DFT results

compound  space group  method  theoretical maximum solar cell efficiency for a film 100 nm thick [%]
double perovskite Sr2CuTeO6  -  an independent-particle absorption spectrum (r2SCAN+U)  10.6
sodium copper oxide Na4CuO3  Cc  an independent-particle absorption spectrum (r2SCAN+U)  14.0
Mg3Te2Se  R-3m  r2SCAN with independent particles and G0W0's gap  0.9